Simulation summary

Calculations on a neutral Sn_Te center (6-fold site) in SnGe3Se2Te2 (space group Pm) (calculated in a cell of 32 atoms) with PBE yield an average nearest-neighbor outward relaxation at the defect site of -0.055 Å and a maximum host-atom displacement of 0.238 Å.
Calculations on a neutral Zr_Hf center in ZrHfCN (space group R3m) (calculated in a cell of 28 atoms) with PBE yield an average nearest-neighbor outward relaxation at the defect site of 0.022 Å and a maximum host-atom displacement of 0.028 Å.